Computed values

oxygen vacancy (V_O) in the vicinity of the Al2O3/GaN(0001) interface, 0.8 Å into the amorphous Al2O3 from interface 1, the Ga face, (0001), of GaN against Al2O3, at a site bonded to 2 Al + 1 Ga
functional: HSE06
remark: one site in one model; this method missed its lab check
one third of the trace of the 69Ga hyperfine tensor A, atom with the most spin, charge state +1: 1492.4 MHz